DFT results

Within rev-vdW-DF2, the reaction Al(CH3)2Cl* → Al(CH3)2* + Cl* on Al-terminated RuAl(100) precovered with 1.9 tmm per nm² (1.07 nm² cell, tmm: trimethylenemethane) (remark: this method missed its lab check on clean surfaces' barriers; the barrier may be too high, as the path starts above the reactants' lowest state; the program warned about an electronic state) is found to have an activation barrier from the adsorbed reactant of 0.73 eV, an energy of the transition state relative to the gas-phase reactant of -1.06 eV and an energy of the transition state less that on the clean surface, both relative to the gas of 0.18 eV.
Within rev-vdW-DF2, the reaction Rh(MeCp)(chd)* → Rh(cyclo[C(CH2)CHCHCHCH])(chd)* + H* on Rh(211) precovered with 11.2 H per nm² (1.78 nm² cell, chd: 1,3-cyclohexadiene) (remark: this method missed its lab check on clean surfaces' barriers; an adsorbate's ring lies on the surface, and has nearly left its metal; the saddle has no imaginary mode on a rigid slab) is found to have an activation barrier from the adsorbed reactant of 0.71 eV.
CHC(O)CC(CH)O* dissociation into CHC(O)CCO* and CH* on Ir(100) was studied in optB88-vdW//rev-vdW-DF2 (remark: the same calculation in rev-vdW-DF2 missed its lab check), where its activation barrier from the adsorbed reactant equals 0.82 eV.
the reaction ZnI* → Zn* + I* on Mo(110) was studied in RPBE//rev-vdW-DF2 (remark: a bond is so stretched that an adsorbate may be little more than its pieces), where its activation barrier from the adsorbed reactant equals 0.00 eV.
the reaction Ru(C2H5)Cp(CO)2* → Ru(CH3CH)Cp(CO)2* + H* on Ru(10-15) precovered with 8.9 O per nm² (1.69 nm² cell) was studied in RPBE//rev-vdW-DF2 (remark: the layer rearranges into a higher form than its reference, and a lower one may exist; the layer has a lower arrangement that the search missed; the search may have missed a lower arrangement of the layer), where its activation barrier from the adsorbed reactant equals 1.06 eV.
Within r²SCAN+rVV10//rev-vdW-DF2, AlH(CH₃)₂(ads) → Al(CH₃)₂(ads) + H(ads) over Cp-precovered (3.7 per nm²) Al/Ni-terminated NiAl(110) (1.64 nm² cell) (remark: the same calculation in rev-vdW-DF2 missed its lab check on clean surfaces' barriers; the layer rearranges into a higher form than its reference, and a lower one may exist) is found to have an activation barrier from the adsorbed reactant of 0.39 eV.
the C54-TiSi₂(111) surface step SiH₂I₂(a) → SiHI₂(a) + H(a) (Si-terminated, 3.7 N(CH₃)₂/nm² preadsorbed) (1.36 nm² cell) was studied in optB88-vdW//rev-vdW-DF2 (remark: the same calculation in rev-vdW-DF2 missed its lab check on clean surfaces' barriers; it may split as it lands), where its activation barrier from the adsorbed reactant equals 1.02 eV.
the decomposition of surface-bound SiH₂I₂ to surface-bound SiH₂I and I on Si-terminated IrSi(011) (b < a < c) bearing an Cl precoverage of 8.9 per nm² (1.57 nm² cell) was studied in RPBE//rev-vdW-DF2 (remark: it may split as it lands; DFT didn't follow the whole path; the reactant is unbound in this method, so this means little), where its activation barrier from the adsorbed reactant equals 2.21 eV.